Simulation summary

* Na4InBr5 (I4/m), (110) surface, 13.5 Å film: DFT-PBEsol ionization energy 4.26 eV
* tetragonal KAuTe$_2$ (100) surface (P4/mbm), 12.1 Å film: revTPSS ionization energy 5.17 eV
* monoclinic NiWO$_4$ (nickel(II) tungstate) (P2$_1$/c), (001) facet, 10.0 Å film: DFT-PBEsol ionization energy 6.19 eV
* tetragonal Rb$_2$NiCl$_5$ (100) surface (I4mm), 17.6 Å film: DFT (LDA) ionization energy 6.30 eV
* rutile magnesium fluoride (110) surface (P4$_2$/mnm), 13.1 Å film: TM ionization energy 8.95 eV
* trigonal SiBiTe$_3$ (P$\bar{3}$1m), 2D slab, 2 layers: TASK ionization energy 5.23 eV
* monoclinic TiGeO$_4$ (110) surface (C2/m), 3.5 Å film: r2SCAN+D3(BJ) ionization energy 8.08 eV
* orthorhombic HfTi$_2$GeO$_8$ (010) surface (Immm), 9.7 Å film: BEEF-vdW ionization energy 7.55 eV
* K2MgH4 (I4/mmm), (001) surface, 13.4 Å film: DFT-PBEsol ionization energy 3.64 eV
* double perovskite Ca$_2$AlNbO$_6$ (010) surface, 10.8 Å film: DFT-r2SCAN ionization energy 6.13 eV
* In$_2$S$_3$ (indium sulphide), arsenic dopant on a sulfur site (As$_{S}$) (site 3 of 3) in a sheet, 1 in 12: DFT (LDA) (remark: doubtful) ionization energy 6.00 eV
* monoclinic CaYCuTe$_3$ (010) surface (P2$_1$/m), 6.3 Å film: BLYP ionization energy 3.73 eV
* rhombohedral ordered Ga$_{0.5}$Al$_{0.5}$P (11$\bar{2}$0) surface (R$\bar{3}$m), 9.6 Å film: r2SCAN+rVV10 ionization energy 5.36 eV
* InSb5Se4Te5, sheet: DFT-PBEsol (remark: doubtful) ionization energy 4.92 eV
* PtTl₂Cl₅Br (I4mm), (100) face, 6.9 Å film: DFT (LDA) ionization energy 7.01 eV
* Cs2AuH5 (I4mm), (100) surface, 12.4 Å film: HSEsol ionization energy 3.64 eV
* monoclinic ordered Sn$_{0.2}$Ge$_{0.8}$Te (010) surface (Cm), 8.4 Å film: DFT-PBEsol ionization energy 4.54 eV
* monoclinic Ga$_2$S$_3$ (gallium sesquisulfide) (Cm), (010) facet, 5.5 Å film: WC ionization energy 5.36 eV
* trigonal ordered Cs$_{0.5}$Rb$_{0.5}$ZnP (11$\bar{2}$0) surface (P$\bar{3}$m1), 4.1 Å film: HISS ionization energy 3.19 eV
* orthorhombic ordered GaSe$_{0.5}$S$_{0.5}$ (Pmn2$_1$), 2D slab, 2 layers: r2SCAN+D3(BJ) ionization energy 5.89 eV
* orthorhombic HgSe (mercuric selenide) (Pmmn), (100) facet, 4.3 Å film: DFT-PBEsol ionization energy 5.52 eV; vs lab value: HgSe (F-43m): ionisation energy 5.8 eV (photoelectric threshold)
* CsBr, (10-10) film, about 13 Å thick: DFT-PBEsol ionization energy 4.75 eV
* rhombohedral CaRhSb$_2$ (11$\bar{2}$0) surface (R3m), 8.5 Å film: r2SCAN+rVV10 ionization energy 3.91 eV
* rhombohedral CdI$_2$ (cadmium(II) iodide) (R$\bar{3}$m), 2D slab, 1 layer: HSE06+D3 ionization energy 7.00 eV
* orthorhombic MnBiSe$_2$Br (010) surface (Pnma), 8.0 Å film: DFT-PBEsol (remark: not the ground state) ionization energy 4.95 eV
* Tl2PdClBr3 (Amm2), (010) surface, 20.2 Å film: DFT-HSE06 ionization energy 5.78 eV
* rhombohedral AgAlSe$_2$ (silver aluminum diselenide) (R$\bar{3}$m), (11$\bar{2}$0) facet, 3.7 Å film: DFT-PBEsol ionization energy 5.94 eV
* MoNCl3 (P-1), sheet, 1 layer: HISS ionization energy 9.21 eV
* monoclinic Ag$_2$GeS$_3$ (010) surface (Cc), 12.1 Å film: rev-vdW-DF2 ionization energy 5.72 eV
* ScAlN2 (P3m1), (11-20) surface, 5.0 Å film: DFT-r2SCAN ionization energy 4.46 eV
* trigonal BaMgBiH (11$\bar{2}$0) surface (P3m1), 12.0 Å film: DFT-PBEsol ionization energy 4.18 eV
* orthorhombic K$_2$Pd$_3$Te$_4$ (001) surface (Fmmm), 20.2 Å film: DFT (LDA) ionization energy 3.76 eV